DFT results

Q: What does mBEEF give for PbTi2SnO6 (space group Amm2) ((001) biaxial strain, ε = +1.2%)?
A: The theoretical electronic band gap is 1.8 eV.

Task: estimate the HSE06 result for ScO2 (space group Immm).
Answer: theoretical Eg^dir 5.029 eV

Q: What does Stillinger-Weber (force field) give for ordered Cd0.75Zn0.25S0.75Te0.25 (space group P3m1) (+3% equibiaxial strain in (0001), other strain components zero)?
A: The strain energy Es is 21.74 meV per atom and the average in-plane stress (tensile positive) is 4.227 GPa.

Q: What does r2SCAN+D3(BJ)-ATM give for aluminum monophosphide (AlP) (space group P4_2/mnm) ((100) biaxial strain, ε = -3%)?
A: The theoretical Eg^dir is 2.523 eV.
Measurements on unstrained AlP (F-43m) find a smallest direct gap of 3.6 eV (298 K).

Task: estimate the r2SCAN+SOC result for Na2ThSnS4 (space group P2/m).
Answer: heat of formation -1.5 eV atom⁻¹

Task: estimate the r2SCAN+rVV10 result for CrSnO4 (space group P2_13).
Answer: cell volume per atom 14 Å3/atom

Q: What does r2SCAN give for Co2TaSi2 (space group I4/mmm)?
A: The density of states N(E) averaged over approximately EF ± 0.2 eV is 0.412 states/eV per atom.

Task: estimate the DD-PBE0 result for FrAgCu2Se2 (space group C2/m) ((010) biaxial strain, ε = -2%).
Answer: theoretical electronic band gap 3.1 eV

Task: estimate the r2SCAN result for BaCaScTaO6 (space group F-43m).
Answer: mean electronic dielectric constant ε∞ 4.433, orientationally averaged refractive index in the long-wavelength limit 2.105 and birefringence (ne − no) 0.000

Task: estimate the PBEsol result for TiNi2Al (space group P4/mmm).
Answer: cell volume per atom 13 Å3/atom

Task: estimate the r2SCAN result for V3GeS8 (space group Immm).
Answer: average distance d_avg from Ge to the 6 nearest atoms 2.414 Å

Task: estimate the PET-OMat-S (machine-learned potential) result for Al3P2As (space group I-4m2).
Answer: cell volume per atom 22 Å3/atom